| Crystal | Symmetry | System | Functional | Result |
|---|---|---|---|---|
| DyPS4 | I41/acd | (213) face, terminated by S (out of PS) over 2 S, S, 2 S, 2 Dy, P (out of PS) and P3S3 | DFT (r2SCAN) | outward relaxation of surface S atoms relative to the slab center -0.41 angstrom |
| HgMg3Te4 | P-43m | (110) face, terminated by Mg2Te2 over MgHgTe2, from the bulk band edges | r2SCAN+rVV10 | E_vac − E_VBM 5.78 eV |
| Tm2MgGe2 | P4/mbm | (110) surface, ending in half a plane of Mg over Tm | DFT (r2SCAN) | workfunction 3.44 eV |
| TiCa2O4 | Fddd | (010) face, terminated by 2 O over Ca, from the bulk band edges | DFT (r2SCAN) | E_vac − E_VBM 6.95 eV |